Relaxed structures from a DFT study of interstitial H near the interface of HfO2/SiO2 on Si(110)

They can include metastable forms and reference structures, such as a clean host or a free molecule. Learned potentials proposed many of the starting structures, and made any amorphous part.

A periodic cell (H5Hf34O130Si122, charge +1), relaxed in HSE06:
291
Lattice="10.8885 0 0 0 11.549 0 -0.6497 0.8591 35.8661" pbc="T T T"
Si 2.404 5.86 0.166
Si 6.717 7.977 0.248
Si 2.551 9.865 0.245
Si 6.77 3.964 0.349
Si 8.023 6.002 0.278
Si 1.182 7.914 0.32
Si 7.905 10.04 0.326
Si 6.504 0.382 0.516
Si 8.11 2.05 0.513
Si 2.59 2.139 0.461
Si 1.115 3.945 0.521
Si 1.24 0.227 0.556
Si 3.936 5.968 2.067
Si 5.312 7.911 2.168
Si 3.896 9.802 2.215
Si 5.359 4.072 2.267
Si 9.343 5.986 2.266
Si 10.727 7.921 2.279
Si 9.336 9.857 2.254
Si 5.185 0.208 2.39
Si 10.773 0.172 2.445
Si 9.447 2.101 2.41
Si 3.941 2.183 2.364
Si 10.697 4.061 2.421
Si 2.601 5.993 4.088
Si 6.626 7.899 4.141
Si 6.65 0.188 4.222
Si 7.99 2.123 4.242
Si 2.55 2.162 4.245
Si 6.669 4.077 4.214
Si 8.012 6.001 4.195
Si 1.2 7.896 4.194
Si 2.576 9.798 4.184
Si 8.002 9.812 4.19
Si 1.26 0.19 4.29
Si 1.22 4.095 4.267
Si 5.288 0.202 6.122
Si 10.732 0.198 6.139
Si 3.947 2.14 6.126
Si 5.293 4.069 6.117
Si 3.927 5.987 6.062
Si 9.369 5.997 6.116
Si 5.288 7.901 6.07
Si 10.752 7.899 6.129
Si 3.943 9.819 6.107
Si 9.376 9.816 6.115
Si 9.377 2.132 6.156
Si 10.726 4.073 6.163
Si 1.236 0.196 8.006
Si 6.651 0.202 8.028
Si 2.587 2.128 8.04
Si 6.651 4.06 8.038
Si 2.591 5.98 8.027
Si 7.991 5.998 8.013
Si 1.237 7.913 8.039
Si 6.624 7.908 7.993
Si 2.595 9.828 8.044
Si 7.997 9.816 8.03
Si 8.006 2.135 8.081
Si 1.237 4.056 8.054
Si 10.707 11.727 9.843
Si 10.683 4.081 9.925
Si 9.407 6.03 9.879
Si -0.127 7.936 9.946
Si 5.275 7.914 9.918
Si 5.297 11.738 9.939
Si 3.945 2.125 9.959
Si 9.401 2.107 9.996
Si 5.328 4.037 9.982
Si 3.961 5.958 9.964
Si 3.912 9.835 10.013
Si 9.351 9.823 9.955
Si 1.286 4.108 11.707
Si 1.11 11.735 11.739
Si 2.448 2.109 11.792
Si 6.853 4.024 11.797
Si 8.083 5.999 11.773
Si 6.7 7.885 11.768
Si 6.662 11.763 11.834
Si 2.631 6.036 11.934
Si 1.238 7.899 11.863
Si 8.037 9.826 11.921
Si 8.095 2.055 11.963
Si 2.532 9.862 11.964
H 0.413 3.84 13.149
Si 5.379 4.104 13.53
Si 5.154 0.435 13.595
Si 3.847 2.353 13.59
Si 5.385 8.016 13.677
Si -0.13 11.714 13.703
Si 4.093 6.011 13.798
Si 9.255 6.056 13.788
Si -0.06 7.805 13.792
Si 9.472 9.694 13.837
Si 4.094 9.928 13.757
Si 9.145 1.828 14.124
Si 10.18 3.986 14.362
O 1.218 11.885 14.673
H 5.895 0.69 14.829
H 8.259 6.274 14.874
O 6.355 8.322 14.958
O 3.273 2.798 15.096
O 5.617 3.96 15.197
O 0.822 7.809 15.199
O 3.494 5.478 15.263
O 8.724 9.351 15.265
O 8.185 1.427 15.402
O 3.846 9.715 15.376
O 0.141 4.199 15.736
Si 4.088 4.038 15.843
Si 7.256 9.22 15.951
O 6.804 10.772 16.13
Si 1.236 11.551 16.247
O 0.415 10.163 16.362
Si 0.902 8.636 16.582
Si 7.579 0.554 16.664
Si 3.429 9.92 16.907
O 2.681 11.36 16.922
O 0.491 1.169 17.013
O 2.398 8.693 17.188
Si -0.19 4.49 17.292
O 4.01 3.924 17.423
O 9.348 5.372 17.388
O 7.183 8.478 17.359
O 6.516 1.412 17.547
O 8.772 11.635 17.644
O -0.074 8.045 17.691
O 1.015 5.258 18.026
O 10.375 3.143 18.099
O 4.503 9.931 18.11
Si 0.467 1.915 18.425
Si 8.602 5.774 18.744
O 7.019 5.91 18.659
O 1.918 2.318 19.018
Si 6.504 1.815 19.131
O 8.967 7.343 19.175
Hf 6.829 7.955 19.21
O 7.285 3.187 19.346
Si 10.464 8.015 19.251
Hf 3.644 3.724 19.363
Hf 9.106 11.134 19.516
O -0.104 0.984 19.648
Si 1.23 5.555 19.632
O 4.756 7.927 19.68
Si 4.215 9.504 19.675
O 4.996 2.069 19.76
O 2.815 5.575 19.834
O 7.707 9.638 19.889
O 7.259 0.631 19.986
O 0.579 7.004 19.995
O 10.366 9.451 19.981
O 8.968 5.001 20.111
O 2.729 9.83 20.152
O 0.548 4.391 20.503
O 5 4.798 20.515
Hf 6.972 4.56 20.748
O 5.242 10.143 20.739
O 6.688 6.74 21.024
Hf 1.603 1.459 21.093
O 2.988 2.956 21.134
Hf 4.478 6.662 21.447
O 9.026 11.297 21.544
Hf 6.908 10.784 21.631
O 3.165 12.043 21.823
Hf 4.574 2.118 22.007
Hf 10.074 4.685 21.958
O 3.079 7.984 22.037
O 0.712 11.208 22.007
O 6.376 3.072 22.074
O 9.536 7.457 22.119
Hf 2.476 10.007 22.171
Hf 9.986 9.445 22.258
O 8.052 5.044 22.538
O 7.785 9.221 22.605
O 5.644 12.021 22.644
O 9.437 2.904 22.727
O 1.003 2.169 22.832
O 3.389 5.593 22.807
Hf 7.724 7.137 22.833
O 0.51 5.562 23.012
O 0.939 8.793 22.965
O 5.597 7.408 23.118
Hf 10.126 0.896 23.261
Hf 1.771 6.989 23.477
O 3.746 2.911 23.731
Hf 7.56 2.917 23.773
O 3.774 10.026 23.782
O 8.215 0.989 23.883
O 9.783 10.509 23.909
O 5.969 4.689 24.471
Hf 4.005 4.86 24.553
Hf 4.875 8.5 24.646
O 6.274 10.132 24.641
Hf 4.955 11.685 24.597
O 6.042 1.877 24.822
Hf 1.901 2.314 24.753
O 8.325 6.721 24.767
O 3.331 7.117 24.846
O 0.187 1.172 25.023
O 3.12 0.794 25.267
O 2.084 4.293 25.284
O 0.687 6.816 25.375
Hf 8.264 10.54 25.433
O 7.941 3.524 25.666
Hf 7.139 5.45 26.036
O 5.857 7.093 26.015
O 9.669 9.197 26.001
Hf 9.792 7.327 26.133
O 8.894 12.031 26.479
O 4.499 9.237 26.61
O 3.89 5.424 26.67
O 5.233 11.81 26.65
Hf 6.435 2.35 26.766
Hf 1.748 5.69 26.825
O 1.595 2.066 26.897
O 7.351 9.875 27.103
Hf -0.103 12.086 27.064
O 4.405 2.573 27.223
O 8.577 6.141 27.343
Hf 3.241 0.814 27.426
O 6.229 4.278 27.431
O 1.731 10.849 27.384
Hf 4.452 7.347 27.48
O 0.139 4.687 27.586
O 2.441 7.554 27.619
Hf 5.7 10.221 27.937
O -0.128 7.426 27.993
Hf 1.117 9.053 28.28
Hf 4.393 4.199 28.44
O 6.831 1.606 28.521
O -0.427 1.773 28.495
O 2.454 4.571 28.489
O -0.497 10.469 28.488
Hf 1.034 3.062 28.713
Hf 9.766 5.687 28.997
O 4.9 6.075 29.048
O 5.331 8.516 28.953
O 4.278 11.449 29.028
O 2.631 1.85 29.276
O 8.253 4.637 29.749
O 8.061 11.298 29.713
Si 9.532 10.659 29.859
Si 7.316 1.159 29.983
O 0.189 4.354 30.147
O 1.755 8.979 30.081
O 4.688 3.308 30.33
O 9.266 9.189 30.372
Hf 4.105 1.155 30.6
O 8.332 2.208 30.641
O 9.729 6.753 30.663
Hf 5.361 7.24 30.651
O 6.028 0.917 30.916
O -0.434 11.502 30.877
O 7.225 7.595 31.033
Si 8.173 3.754 31.087
Si 8.787 7.923 31.219
O 3.996 8.411 31.402
Si 2.403 8.503 31.499
O 0.439 2.331 31.656
Si 0.052 3.911 31.715
Si 5.199 4.061 31.724
O 4.845 5.608 31.722
O 6.793 3.912 31.901
O 1.8 7.056 31.907
Si -0.202 0.911 32.136
O 9.392 4.089 32.126
O 3.3 11.788 32.136
O 1.104 4.675 32.67
O 1.991 9.525 32.668
O 4.429 3.118 32.822
O 8.981 8.335 32.773
O 9.297 1.115 32.932
Si 2.288 11.036 33.141
O 0.874 11.805 33.13
Si 1.298 6.212 33.174
O -0.161 6.645 33.684
Si 9.586 7.687 34.093
Si 4.36 3.069 34.445
Si 8.967 1.155 34.5
O 2.287 6.423 34.467
O 2.759 10.937 34.705
O 8.15 2.495 34.923
O 2.82 3.074 34.93
O 8.437 6.882 34.897
H 5.163 8.808 34.927
O 8.178 11.337 34.892
O 5.041 1.703 35.004
O 5.118 4.415 34.961
O 10.252 8.841 35.015
O -0.516 1.255 35.248
H -0.478 4.626 35.251

A periodic cell (H9Hf68O260Si244, charge +1), relaxed in HSE06:
581
Lattice="10.8885 11.549 0 -10.8885 11.549 0 -0.6497 0.8591 35.8661" pbc="T T T"
Si 2.396 5.856 0.184
Si 2.396 17.405 0.186
Si -2.872 6 0.293
Si 1.173 7.91 0.329
Si -4.179 7.975 0.271
Si 6.709 7.975 0.27
Si -8.345 9.861 0.255
Si 2.544 9.861 0.254
Si -2.99 10.038 0.344
Si 7.899 10.039 0.343
Si -2.871 17.549 0.293
Si 1.173 19.459 0.33
Si -4.125 15.512 0.364
Si 6.763 15.512 0.363
Si -4.39 11.931 0.533
Si 6.498 11.931 0.532
Si -2.783 13.598 0.529
Si 8.105 13.598 0.528
Si -8.302 13.686 0.476
Si 2.586 13.686 0.476
Si 1.109 3.942 0.55
Si -9.655 11.774 0.568
Si 1.234 11.774 0.568
Si 1.109 15.492 0.551
Si 3.925 5.964 2.087
Si 3.925 17.513 2.09
Si -5.586 7.908 2.19
Si 5.302 7.908 2.189
Si -7.003 9.799 2.229
Si 3.885 9.799 2.228
Si -1.553 5.981 2.283
Si -0.171 7.919 2.29
Si -1.562 9.855 2.272
Si -5.54 15.618 2.281
Si 5.349 15.618 2.281
Si -1.553 17.53 2.283
Si -0.17 19.468 2.291
Si -1.561 21.404 2.272
Si -1.451 2.098 2.428
Si -5.712 11.755 2.407
Si 5.176 11.755 2.407
Si -1.45 13.648 2.428
Si -6.958 13.728 2.383
Si 3.93 13.728 2.384
Si -0.124 0.171 2.457
Si -0.198 4.057 2.453
Si -0.123 11.72 2.457
Si -0.197 15.607 2.455
Si 2.586 5.989 4.111
Si 2.588 17.538 4.117
Si -2.885 5.998 4.213
Si -4.274 7.895 4.165
Si 1.186 7.894 4.211
Si 6.615 7.895 4.163
Si -8.324 9.795 4.201
Si -2.899 9.81 4.21
Si 2.563 9.796 4.199
Si 7.99 9.811 4.21
Si -4.251 11.736 4.245
Si 6.637 11.736 4.245
Si -4.23 15.623 4.229
Si 6.657 15.623 4.23
Si -2.885 17.547 4.213
Si 1.186 19.442 4.213
Si 1.205 4.091 4.308
Si -9.643 11.734 4.308
Si 1.245 11.736 4.309
Si -8.352 13.708 4.268
Si -2.908 13.67 4.261
Si 2.537 13.709 4.27
Si 7.979 13.67 4.26
Si 1.205 15.64 4.311
Si -1.533 5.99 6.138
Si 3.912 5.981 6.084
Si -5.613 7.892 6.096
Si -0.156 7.896 6.147
Si 5.274 7.895 6.093
Si -6.957 9.814 6.127
Si -1.534 9.813 6.141
Si 3.931 9.817 6.125
Si -5.614 11.749 6.147
Si 5.274 11.751 6.147
Si -5.608 15.613 6.131
Si 5.28 15.614 6.133
Si -1.532 17.539 6.138
Si 3.911 17.53 6.094
Si -1.533 21.36 6.14
Si -1.526 2.13 6.177
Si -0.173 4.068 6.216
Si -0.173 11.744 6.159
Si 10.716 11.743 6.158
Si -6.957 13.686 6.152
Si -1.525 13.681 6.178
Si 3.93 13.688 6.155
Si -0.17 15.619 6.22
Si -0.153 19.444 6.15
Si -2.908 5.986 8.037
Si 2.566 5.969 8.044
Si -4.284 7.892 8.026
Si 6.607 7.893 8.02
Si -9.666 11.744 8.024
Si 1.219 11.751 8.026
Si -2.905 17.536 8.039
Si 1.205 4.05 8.132
Si 1.224 7.91 8.054
Si -8.309 9.825 8.062
Si -2.92 9.811 8.058
Si 2.576 9.83 8.059
Si 7.97 9.813 8.056
Si -4.261 11.755 8.063
Si 6.626 11.755 8.063
Si -8.32 13.681 8.065
Si -2.893 13.681 8.103
Si 2.569 13.685 8.07
Si 7.993 13.682 8.101
Si -4.253 15.603 8.053
Si 1.207 15.604 8.137
Si 6.631 15.603 8.058
Si 2.576 17.517 8.064
Si 1.225 19.454 8.059
Si -1.483 6.002 9.898
Si -5.645 7.889 9.947
Si 5.24 7.897 9.938
Si -0.2 11.735 9.863
Si -1.476 17.548 9.897
Si -0.196 23.281 9.859
Si -1.494 2.121 10.009
Si 3.914 5.938 9.996
Si -0.15 7.923 9.953
Si -6.984 9.827 10.027
Si -1.543 9.823 9.967
Si 3.903 9.836 10.022
Si -5.622 11.749 9.977
Si 5.262 11.761 9.976
Si -6.998 13.682 10.011
Si -1.492 13.682 10.013
Si 3.887 13.692 10.017
Si -5.593 15.578 9.989
Si 5.301 15.581 9.998
Si 3.91 17.484 10.028
Si -0.141 19.47 9.964
Si -1.539 21.368 9.963
Si -0.177 4.073 10.053
Si -0.163 15.625 10.066
Si 6.717 7.887 11.746
Si -9.779 11.723 11.747
Si 1.113 11.741 11.745
Si -2.813 6.002 11.783
Si -4.189 7.886 11.772
Si -4.212 11.765 11.847
Si -8.541 13.713 11.824
Si 2.364 13.723 11.844
Si -4.042 15.587 11.785
Si 6.846 15.575 11.795
Si -2.797 17.554 11.791
Si 2.496 5.94 11.918
Si 1.222 7.884 11.866
Si -2.842 9.82 11.94
Si 8.035 9.839 11.926
Si 6.658 11.774 11.854
Si 1.239 19.415 11.872
Si -8.373 9.842 11.963
Si 2.51 9.851 11.955
Si -2.795 13.616 11.976
Si 8.098 13.612 11.975
Si 2.543 17.491 11.984
Si 1.004 4.058 12.111
Si 1.025 15.622 12.12
Si -5.547 15.643 13.495
Si 5.368 15.656 13.522
Si 4.105 6.052 13.627
Si 5.409 8.06 13.641
Si -5.729 11.97 13.596
Si 5.143 11.995 13.609
Si -7.06 13.863 13.554
Si 3.827 13.903 13.592
Si -5.504 8.009 13.672
Si -6.801 9.916 13.739
Si 4.078 9.938 13.732
Si -0.141 11.732 13.692
Si -0.141 23.26 13.697
Si -1.627 5.992 13.787
Si -0.082 7.764 13.784
Si -1.611 17.545 13.797
Si 4.068 17.56 13.795
Si -0.081 19.332 13.777
Si -1.406 21.234 13.83
Si -1.384 9.691 13.851
Si -1.68 1.892 14.105
Si -0.467 3.99 14.134
Si -1.686 13.457 14.104
Si -0.451 15.541 14.136
O -9.669 11.863 14.667
O 1.221 11.929 14.658
H -2.607 6.204 14.887
O -4.529 8.344 14.947
H 5.848 12.23 14.869
H -5.047 12.269 14.858
H -2.605 17.752 14.887
O 6.343 8.33 14.954
O -7.598 14.296 15.108
O 3.287 14.343 15.118
O 0.857 7.707 15.188
O 5.63 15.51 15.188
O -5.29 15.565 15.181
O 0.822 19.351 15.181
O 3.472 5.458 15.262
O -2.139 9.341 15.279
O 3.832 9.656 15.35
O 3.511 17.032 15.285
O -2.15 20.87 15.262
O -7.032 9.704 15.366
O -2.658 13.04 15.396
O 8.237 13.022 15.392
O 0.257 4.259 15.632
O 0.236 15.779 15.641
H 2.682 5.843 15.666
Si 4.108 15.588 15.838
Si -3.62 9.241 15.929
Si 7.269 9.225 15.932
Si -6.758 15.461 15.866
O -4.045 10.804 16.09
O 6.848 10.786 16.102
Si -9.646 11.529 16.236
Si 1.256 11.528 16.208
O 0.461 10.119 16.252
O 0.419 21.696 16.372
Si 0.913 8.602 16.536
Si -3.277 12.14 16.625
Si 7.618 12.129 16.624
Si 0.911 20.166 16.562
Si -7.453 9.903 16.89
Si 3.431 9.879 16.88
O -8.199 11.344 16.913
O 2.695 11.321 16.895
O 0.489 12.621 17.048
O -10.376 12.697 17.012
Si -0.151 4.504 17.174
O 2.404 8.639 17.166
Si -0.143 16.036 17.181
O 2.406 20.225 17.175
O -1.506 5.377 17.337
O -3.713 8.511 17.347
O 7.176 8.483 17.343
O -1.504 16.909 17.348
O -6.879 15.474 17.428
O 4.047 15.469 17.424
O -4.36 12.975 17.524
O 6.536 12.959 17.521
O 8.793 11.648 17.628
O -2.11 11.653 17.635
O -0.089 8.071 17.652
O -0.057 19.571 17.678
O 1.049 5.284 17.939
O -0.459 3.169 18.012
O -0.467 14.688 17.999
O 1.038 16.794 17.985
O -6.378 9.92 18.096
O 4.506 9.89 18.082
Si 0.484 1.931 18.399
Si 0.476 13.459 18.402
O -3.848 5.901 18.622
O -3.842 17.435 18.64
Si -2.263 5.76 18.694
Si -2.253 17.295 18.705
O 1.933 13.847 18.999
O -8.952 13.867 19.01
O -1.911 7.334 19.141
Si -4.374 13.357 19.111
Si 6.519 13.354 19.103
Hf -4.043 7.945 19.177
Si -0.423 8.021 19.212
O -1.907 18.871 19.152
Hf -4.027 19.488 19.186
Si -0.409 19.546 19.233
O -3.591 14.725 19.337
O 7.302 14.723 19.327
Hf 3.653 15.261 19.341
Hf -7.242 15.266 19.391
Hf -1.776 11.144 19.496
Hf 9.126 11.133 19.487
O -0.105 1.019 19.633
Si 1.24 5.561 19.558
Si 1.237 17.079 19.589
O -6.119 7.914 19.664
O 4.781 7.908 19.672
Si -6.666 9.489 19.655
Si 4.231 9.482 19.652
O -0.119 12.573 19.654
O 5.013 13.605 19.744
O 2.823 5.569 19.78
O -5.88 13.613 19.751
O 2.821 17.108 19.815
O 0.597 7.01 19.934
O -3.173 9.63 19.877
O 7.728 9.627 19.869
O -0.518 9.452 19.954
O -3.627 12.17 19.968
O 7.275 12.169 19.961
O 0.581 18.521 19.979
O -0.508 20.987 19.96
O -1.908 4.993 20.071
O -8.152 9.811 20.135
O 2.745 9.804 20.134
O -1.898 16.53 20.085
O 0.557 4.402 20.435
O 0.565 15.905 20.463
O -5.876 16.346 20.517
O 5.013 16.337 20.494
Hf -3.902 4.554 20.716
O -5.649 10.13 20.729
O 5.254 10.137 20.709
Hf -3.895 16.106 20.73
O -4.19 6.725 21.002
O -4.176 18.277 21.013
Hf -9.275 12.992 21.075
Hf 1.61 13.011 21.072
O -7.89 14.499 21.14
O 3.001 14.494 21.122
Hf 4.512 6.666 21.448
Hf 4.489 18.195 21.42
O -1.858 11.288 21.532
O 9.042 11.295 21.522
Hf -3.973 10.761 21.606
Hf 6.923 10.774 21.597
O -7.707 12.03 21.802
O 3.172 12.031 21.799
Hf -0.796 4.68 21.909
Hf -0.791 16.193 21.923
O 3.104 7.978 22.03
O -10.161 11.199 21.98
O 0.721 11.199 21.987
Hf -6.294 13.652 22.002
Hf 4.591 13.652 21.98
O 3.09 19.517 22.021
O -1.343 7.444 22.086
Hf 2.489 10.002 22.148
O -4.497 14.613 22.063
O 6.388 14.616 22.054
O -1.333 19.016 22.103
Hf -0.895 9.433 22.229
Hf -8.395 9.993 22.151
Hf -0.887 20.996 22.235
O -2.816 5.034 22.508
O -2.805 16.583 22.515
O -3.094 9.206 22.587
O -5.228 12.007 22.633
O 5.659 12.006 22.623
O -3.093 20.768 22.587
O -1.434 2.902 22.692
O -1.446 14.422 22.703
O 1.018 2.155 22.815
O 3.407 5.586 22.792
Hf -3.154 7.123 22.807
O 1.011 13.71 22.821
O 3.399 17.128 22.788
Hf -3.137 18.68 22.814
O 0.95 8.78 22.934
O 0.531 5.554 22.966
O 0.516 17.098 22.977
O 0.955 20.337 22.95
O -5.281 7.396 23.097
O 5.621 7.404 23.108
Hf -0.748 12.425 23.244
Hf 10.135 12.443 23.239
Hf 1.785 6.979 23.453
Hf 1.779 18.524 23.45
O -7.131 14.448 23.722
O 3.758 14.443 23.715
Hf 7.576 14.469 23.747
O -7.1 10.014 23.766
O 3.787 10.021 23.765
Hf -3.313 14.444 23.76
O -1.095 10.486 23.889
O -2.655 12.52 23.891
O 8.231 12.546 23.866
O -1.095 22.056 23.891
O 5.98 16.234 24.448
O -4.912 16.231 24.455
Hf -6.875 16.399 24.539
Hf 4.014 16.392 24.53
Hf -6.004 8.483 24.626
Hf 4.884 8.495 24.632
O -4.602 10.117 24.629
O 6.286 10.124 24.632
Hf -5.921 11.666 24.586
Hf 4.972 11.68 24.58
O -2.554 6.716 24.746
Hf 1.913 13.846 24.738
Hf -8.977 13.85 24.741
O 3.341 7.11 24.83
O -4.839 13.413 24.805
O 6.055 13.422 24.801
O -2.553 18.263 24.752
O 3.336 18.655 24.826
O -10.694 12.715 25.007
O 0.204 12.696 25.009
O 2.091 4.282 25.269
O -7.758 12.329 25.255
O 3.136 12.328 25.257
O 2.093 15.826 25.266
O 0.694 6.799 25.352
Hf -2.609 10.529 25.418
Hf 8.277 10.524 25.417
O 0.693 18.345 25.356
O -2.937 3.521 25.646
O -2.942 15.062 25.651
Hf -3.74 5.443 26.016
O -5.025 7.083 25.999
O -1.201 9.19 25.994
Hf -3.741 16.991 26.018
O -5.024 18.631 26.003
O -1.201 20.737 25.983
Hf -1.086 7.318 26.114
Hf -1.085 18.864 26.118
O -1.98 12.013 26.474
O 8.9 12.016 26.464
O -6.382 9.226 26.595
O 4.51 9.229 26.597
O -5.642 11.803 26.64
O 5.255 11.804 26.637
O 3.893 5.415 26.658
Hf 6.446 13.892 26.745
O 3.898 16.961 26.653
Hf 1.753 5.68 26.811
Hf -4.452 13.892 26.751
Hf 1.758 17.223 26.806
O -9.286 13.602 26.885
O 1.606 13.601 26.885
Hf -10.984 12.075 27.049
O -3.53 9.859 27.085
O 7.365 9.852 27.086
Hf -0.089 12.071 27.055
O -6.481 14.113 27.211
O 4.413 14.111 27.208
O -2.302 6.133 27.324
O -2.301 17.677 27.326
O -9.154 10.838 27.375
O 1.74 10.835 27.377
Hf -7.64 12.351 27.415
Hf 3.254 12.351 27.414
O -4.659 15.822 27.413
O 6.234 15.821 27.409
Hf -6.432 7.336 27.465
Hf 4.46 7.337 27.467
O 0.146 4.674 27.574
O 2.448 7.545 27.606
O 0.15 16.226 27.576
O 2.445 19.091 27.606
Hf -5.179 10.206 27.922
Hf 5.716 10.208 27.923
O -0.116 7.41 27.974
O -0.125 18.968 27.98
Hf 1.121 9.041 28.274
Hf 1.119 20.59 28.274
Hf -6.489 15.737 28.433
Hf 4.404 15.735 28.43
O -0.423 1.763 28.479
O 2.46 4.557 28.476
O -0.489 10.458 28.489
O -4.053 13.168 28.511
O 6.838 13.173 28.511
O -0.416 13.311 28.483
O 2.465 16.104 28.473
O -0.493 22.008 28.485
Hf 1.038 3.051 28.704
Hf 1.041 14.6 28.704
O -5.553 8.504 28.94
O 5.339 8.506 28.942
Hf -1.119 5.676 28.983
O -6.605 11.436 29.015
O 4.289 11.437 29.014
Hf -1.117 17.225 28.986
O -5.986 17.615 29.036
O 4.905 17.613 29.033
O -8.256 13.384 29.265
O 2.637 13.383 29.264
O -2.632 4.625 29.734
O -2.829 11.296 29.683
O 8.055 11.295 29.68
O -2.631 16.175 29.734
Si -1.364 22.201 29.849
Si -1.361 10.652 29.852
Si -3.571 12.705 29.969
Si 7.318 12.706 29.968
O 0.193 4.344 30.137
O 1.748 8.958 30.077
O 0.196 15.893 30.138
O 1.746 20.508 30.076
O -6.209 14.845 30.328
O 4.681 14.845 30.327
O -1.644 9.187 30.368
O -1.643 20.736 30.366
O -1.161 6.751 30.642
Hf -5.53 7.227 30.641
Hf 5.359 7.229 30.643
Hf -6.785 12.689 30.592
Hf 4.106 12.689 30.592
O -2.554 13.747 30.636
O 8.336 13.746 30.636
O -1.161 18.3 30.645
O -0.452 11.498 30.878
O -4.86 12.456 30.901
O 6.03 12.457 30.901
O -0.456 23.049 30.874
O -3.667 7.577 31.029
O -3.667 19.127 31.032
Si -2.716 3.746 31.077
Si -2.716 15.296 31.076
Si -2.105 7.912 31.214
Si -2.104 19.463 31.215
O -6.899 8.395 31.387
O 3.99 8.397 31.389
Si 2.398 8.491 31.5
Si 2.397 20.039 31.499
O 0.428 2.323 31.65
Si 0.051 3.904 31.709
O 0.429 13.872 31.651
Si 0.052 15.453 31.71
Si -5.695 15.599 31.724
Si 5.194 15.598 31.723
O -6.049 17.146 31.711
O 4.839 17.145 31.709
O 1.792 7.049 31.919
O -4.099 15.454 31.884
O 6.79 15.453 31.885
O 1.791 18.598 31.919
O -1.499 4.089 32.113
O -7.592 11.783 32.132
O 3.298 11.782 32.131
Si -11.105 12.454 32.136
Si -0.215 12.455 32.139
O -1.498 15.637 32.112
O 1.102 4.667 32.666
O 1.994 9.522 32.662
O 1.102 16.217 32.667
O 1.995 21.07 32.661
O -1.905 8.32 32.766
O -6.458 14.665 32.831
O 4.43 14.664 32.83
O -1.904 19.872 32.767
O -1.6 12.662 32.941
O 9.288 12.661 32.94
Si -8.605 11.032 33.141
Si 2.285 11.032 33.142
O -10.022 11.795 33.117
O 0.868 11.797 33.12
Si 1.288 6.202 33.185
Si 1.288 17.751 33.186
O -0.178 6.624 33.683
O -0.178 18.174 33.684
Si -1.311 7.676 34.096
Si -1.31 19.226 34.097
O 2.271 6.415 34.478
Si -1.926 12.701 34.513
Si 8.963 12.701 34.513
Si -6.53 14.618 34.458
Si 4.358 14.617 34.457
O 2.271 17.964 34.479
O -8.143 10.935 34.705
O 2.747 10.934 34.705
O -2.467 6.886 34.9
H -5.73 8.803 34.947
H 5.159 8.803 34.946
O -2.716 11.336 34.907
O 8.173 11.335 34.907
O -2.74 14.042 34.937
O 8.149 14.041 34.936
O -8.071 14.626 34.942
O 2.818 14.626 34.942
O -2.468 18.436 34.9
O -0.634 8.829 35.009
O -5.851 13.251 35.015
O 5.038 13.25 35.014
O -5.769 15.964 34.965
O 5.12 15.964 34.965
O -0.634 20.379 35.011
O -0.511 1.248 35.246
O -0.512 12.797 35.248
H -0.488 4.626 35.282
H -0.489 16.176 35.283
